Computed values

| formula | system | method | remark | result |
|---|---|---|---|---|
| otherwise H-covered Si(110) | gain peak (mostly the Si-H stretch of SiH bonded to Si) in the infrared difference spectrum (after less before, reacting groups only, field normal to the surface, 20 cm-1 line width) of the step Si2H5* → SiH* + SiH4(g) (at two bonded surface atoms (Si-Si2H5 and Si-H)), 1.3 nm² cell | r2SCAN+rVV10 | the product may have lower forms | harmonic wavenumber 2094 cm-1 |
| Q³ α-cristobalite SiO2(101) surface (4.9 SiOH nm⁻²) | band of the C-H stretch of CH bonded to two C and Hf (5 modes per cell) at the reacting site before the step O-Hf(C5H5)(NMe2)2* → O-HfH(C5H5)(NMe2)* + MeN=CH2 (earlier: HfCp(NMe2)3 binds at O-H and loses NMe2 as HNMe2), in-plane cell area of 1.6 nm² | DFT (PBEsol) | such values missed their lab check in r2SCAN+rVV10 | harmonic wavenumber (intensity-weighted mean) 3145 cm-1 |